DFT results

Mg3CoFeS5 (space group #1) / r2SCAN / calculated smallest direct gap: 0.85 eV
ε-TaN (space group #189), (10-10) face / r2SCAN / surface formation energy: 3.28 J m-2
Ni2SiTe4 (space group #12) / r2SCAN+rVV10 / volume: 22.8 A^3/atom
YTa3V2Fe12 (space group #119) / r2SCAN / largest atom-resolved magnetic moment: 2.52 μB / spontaneous magnetization: 0.98 T / spin polarization ratio at the Fermi energy (absolute value): 14 %
KBe5Al4B11O28 (space group #3), (012) face / r2SCAN / surface formation energy: 1.45 J m-2
CuNi4Se5 (space group #139) / r2SCAN+rVV10 / net magnetization: 0.00 μB per atom
BiCu3O4 (space group #59) / r2SCAN+rVV10 / volume: 12.7 A^3/atom
Sb (space group #166) / r2SCAN+D4 / exfoliation energy: 19.9 meV/Å²
ScZr3N5 (space group #55) / r2SCAN / volume: 12.3 A^3/atom
BiTiOsO6 (space group P21) / HSE06 / calculated smallest direct gap: 2.10 eV / ρ: 7.81 g/cm3 / energy above the convex hull of competing phases: 78 meV atom⁻¹
V2FeIr (space group #131) / r2SCAN / E_form: -0.38 eV/atom
Li3Be2(PO4)F4 (space group #146), (10-11) face / r2SCAN / surface formation energy: 0.69 J m-2
YFe2B2 (space group #139), (105) face / r2SCAN / surface formation energy: 2.16 J m-2
Ni2Cu3 (space group #164) / r2SCAN / volume: 11.0 A^3/atom
Sc5MgSi (space group #11) / r2SCAN / E_form: -0.28 eV/atom
Ca3WInAs5 (space group #6) / r2SCAN / ρ: 5.19 g/cm3 / energy above the convex hull of competing phases: 122 meV atom⁻¹ / cohesive energy: 3.85 eV/atom / density of states at the Fermi level: 0.12 per eV per atom